[HSE06 on r²SCAN geometries] amorphous InGaZnO4 with a low mass density of 5.24 g cm⁻³, In atom (with a share of the trapped electrons; neighbours O at 2.11, 2.15 and 2.18 Å; nearest metal Zn at 2.60 Å; 2.73 Å from the defect) at interstitial H (charge -1; as a hydroxyl; nearest metals Ga at 2.5 Å, Zn at 2.5 Å, In at 2.7 Å, Zn at 3.0 Å and In at 3.1 Å) (remark: such values missed their lab check, which had only other elements; a learned potential made the glass; it may ionize in a larger cell; metals trap two of the electrons, and in HSE06 such forms are almost never as stable as charge +1; includes a lasting rearrangement of the glass; the sign means little, as η is near 1): ¹¹⁵In nuclear quadrupole coupling constant (C_Q) = 317 MHz, EFG tensor asymmetry = 0.97